surface-chlorinated monoclinic HfO2(-111) (Cl coverage: 9.2 atoms/nm²), reaction Hf(dmpe)* + 4 Cl* → Hf vacancy + HfCl4(dmpe)(g) (dmpe = 1,2-bis(dimethylphosphino)ethane) at a top Hf atom (originally bonded to 4 O and 3 Cl), 1.31 nm² cell
functional: r²SCAN+rVV10
remark: not checked against measurements; includes the strain of a crowded layer; may include a rearrangement of the surface
ΔE_des of the etch product: 1.72 eV